Simulation summary

Formula & Case & Theory & Remark & Result \\
\hline
regular Si-Si bond + H near the SiO$_2$/Si(001) interface (model 2) & 1.9 Å from interface 1 on the Si side & HISS & one site in one model; the passivant doesn't stay bonded at the defect; the defect moves or rebonds away from this site; includes a wider rearrangement of the stack; the same calculation in HSE06 missed its lab check & transition level above valence band of Si (+1/0) 0.75 eV; transition level above valence band of Si (0/-1) 1.40 eV \\
nitrogen vacancy near the interface of silicon (001) with Si$_3$N$_4$ & at a depth of 0.2 Å in amorphous Si$_3$N$_4$ from interface 2, 3-fold coordinated by Si & HSE & one site in one model; one charge is only metastable; a nearby site is lower; a lower state of another sort isn't counted; this method missed its lab check & transition level above valence band of Si (+2/+1) -0.01 eV; transition level below conduction band of Si (+2/+1) 1.13 eV; transition level above valence band of amorphous Si3N4 (+2/+1) 1.43 eV; transition level below conduction band of amorphous Si3N4 (+2/+1) 3.01 eV \\
O vacancy near the interface of HfO$_2$/SiO$_2$ on Si(001) & 2.1 Å into the amorphous SiO2 from interface 2, the first interface of SiO2 with HfO2, at a site bonded to 2 Si & HSE & one site in one model; one charge is only metastable; includes a wider rearrangement of the stack; this method missed its lab check & transition level above valence band of Si (+2/0) -0.13 eV; transition level below conduction band of Si (+2/0) 1.25 eV; transition level above valence band of amorphous SiO2 (+2/0) 3.53 eV; transition level below conduction band of amorphous SiO2 (+2/0) 3.95 eV; transition level above valence band of amorphous HfO2 (+2/0) 3.07 eV; transition level below conduction band of amorphous HfO2 (+2/0) 2.49 eV \\
V_Si near the Si$_4$O$_5$N$_2$/Si(001) interface & Si side of interface 2, 8.9 Å in, site bound to 4 Si & HISS & one site in one model; a nearby site is lower; a lower state of another sort isn't counted; a broken-symmetry spin state; the same calculation in HSE06 missed its lab check & transition level above valence band of Si (+1/0) 0.23 eV; transition level above valence band of Si (0/-1) 1.09 eV \\